First-principles data

[DFT-r2SCAN] Janus monolayer of SnS-type Pb2STe with the PbS half above and the PbTe half below, coherent switching, fixed cell (remark: not checked against measurements): switching barrier = 52.29 meV per 4-atom cell
[r2SCAN+rVV10] 1L-GeTe in the SnS-type phase, coherent switching, fixed cell (remark: not checked against measurements): switching barrier = 85.53 meV per 4-atom cell